First-principles data

| crystal | space group | case | functional | remark | result |
|---|---|---|---|---|---|
| unpassivated Cu(111) surface | - | reaction NH2* → NH* + H* (ligand's decomposition on a metal; following NH3 → NH2* + H), in-plane supercell area 0.88 nm² | transition-state theory on RPBE//r2SCAN+rVV10 | not checked against measurements | common logarithm of the reaction rate constant over the barrier (s⁻¹) at T = 100 °C -5.9; common logarithm of the reaction rate constant over the barrier (s⁻¹) at T = 200 °C -1.9; common logarithm of the reaction rate constant over the barrier (s⁻¹) at T = 300 °C 0.7; common logarithm of the reaction rate constant over the barrier (s⁻¹) at T = 400 °C 2.5 |
| bare monoclinic HfO2(001) | - | O atom (in CHO2; bonded to C, and to Hf of the surface; one of 2 alike) of reacted HCOOH (split into CHO2 (on Hf) and H (on O)), coverage 0.95 per nm² | PBEsol ΔSCF on r2SCAN+rVV10 geometries | its lab check passed, but had no case like this; the surface is metastable, as it has a lower form; other products may be lower | BE(O 1s) relative to E_vac of the surface prior to adsorption (single-line experimental calibration) 538.34 eV; ΔE_B(O 1s) relative to the substrate line 2.15 eV |
| amorphous In-Ga-Zn oxide (In:Ga:Zn = 1:4:1) | - | O atom (bonded to 1 In and 2 Ga; 3.28 Å from the defect) at an O vacancy (charge +2; the missing O was bonded to 1 Ga and 2 Zn; nearest metals Ga at 2.2 Å, Zn at 2.4 Å, Zn at 2.6 Å, Ga at 3.2 Å and Ga at 3.5 Å) | r²SCAN | not checked against measurements; a learned potential made the glass; includes a lasting rearrangement of the glass; without the cell's charged background, about 0.2 eV higher per unit of positive charge; with the core hole its sign may differ | ΔE_B(O 1s, initial state) with respect to the pristine-film O average 0.58 eV; initial-state ΔBE(O 1s) vs. the same atom without the defect -0.01 eV |
| MgZn7Se8 | F-43m | In on Zn's site, an ordered alloy, on the 4b site with 4 Se neighbours at a mean 2.47 Å | r²SCAN | - | unpaired electron count at charge +1 0.0; unpaired electron count at charge 0 1 |
| an extra Zr atom in amorphous Si3N4 | - | charge 0, mean over cells | HSE06 on r2SCAN geometries | not checked against measurements; a learned potential made the glass; an electronic state is unsure; the guest binds to a flaw of the glass in some cells; a lower path may be missing | E_m (10 Å, from lowest-energy site) 5.42 eV |
| decomposition of Ni(CH₂CHCH₂)* into Ni(CH₂CHCH)* and H* over Ni/Si-terminated NiSi(010) (lattice constants ordered b < a < c) | - | - | harmonic transition-state theory on optB88-vdW//rev-vdW-DF2 | the same calculation in rev-vdW-DF2 missed its lab check on barriers | base-10 logarithm of the forward reaction rate constant in s⁻¹ at 200 °C 4.9; base-10 logarithm of the forward reaction rate constant in s⁻¹ at 300 °C 6.2; base-10 logarithm of the forward reaction rate constant in s⁻¹ at 400 °C 7.2; log10 of the reverse rate constant in s⁻¹ at 300 °C, per site at unit coverages 7.4 |
| TaSi2 | P6222 | H trapped at a vacancy of Si, H next to 2 Ta and 2 Si, including the vacancy's formation, H taken from H2 gas, removed Si referred to the pure element | r2SCAN+rVV10 on rescaled r2SCAN geometries | not checked against measurements | energy of solution ΔE_sol (ZPE not included) 2.06 eV; E_sol incl. r2SCAN ZPE 2.09 eV |
| A-lanthanum oxide | - | N-for-O substitution (N_O), total magnetic moment 1 μB for q = +2 and 0 μB for q = +1 | HSE06 + one-dimensional multiphonon theory | one charge is never the lowest (negative U); the host also self-traps holes; such values missed their lab check badly, and real capture can be far faster | direct multiphonon hole capture cross-section at room temperature, charge state +1 9.8e-19 cm²; direct multiphonon hole capture cross-section at 150 K, charge state +1 8.5e-20 cm²; direct multiphonon hole capture cross-section at 450 K, charge state +1 3.7e-18 cm²; direct multiphonon hole capture coefficient at room temperature for the defect in charge state +1 7.6e-12 cm³/s; apparent activation energy E_σ for hole capture at charge +1, from the cross-section near 300 K 0.09 eV |
| diamond-cubic germanium | - | interstitial vanadium, at the measured lattice, charge +2, spin 3/2, about Td symmetry, nucleus: V with 10 Ge at 2.58 to 2.86 Å, part of the defect and with the most spin | PBEsol on HSE06 geometries | not checked against measurements | vanadium-51 quadrupolar coupling C_Q 0.00 MHz |
| isolated Ga adatom on single-layer WS₂ | - | - | transition-state theory on rev-vdW-DF2 with r2SCAN+rVV10's prefactor | the same calculation in r2SCAN+rVV10 missed its lab check on barriers; only a scale, as the barrier is under 3 kT | per-path rate constant for hopping in the lowest-barrier direction at 250 °C 1.5e+11 s⁻¹; per-path rate constant for hopping in the lowest-barrier direction at 400 °C 2.5e+11 s⁻¹ |
| Hf single atom + 21.8° 5/7 tilt GB (N-N bonds) in free-standing h-BN monolayer | - | - | HSE06+rVV10 on r2SCAN+rVV10 geometries | not checked against measurements; a trap on the path costs more to leave; from below, a trap on the path costs more to leave; the highest hop lies on one face, not in the crossing; assumes that the spin changes freely | crossing barrier from the upper face to the lower face, with the landed adatom as initial state 0.60 eV; penetration barrier from below, relative to the landing site 0.66 eV |
| 2H-WSe₂ (P63/mmc) with a substitutional Br_Se density of 3.2×10²⁰ cm⁻³ (1% of the Se sublattice) | - | bulk layered structure, periodically repeated neutral impurities, r2SCAN+rVV10 lattice of the pure host, spin-orbit coupling not included | LAK on r2SCAN+rVV10 geometries | not checked against measurements | zone-folding-corrected Fermi velocity ratio v_F(doped)/v_F(undoped band) 0.84; unfolded-band spectral weight at k_F 71 %; Br-derived fraction of the band at the Fermi level E_F 2.9 %; wavefunction weight of the undoped band on the replaced atom at k_F 0.4 % |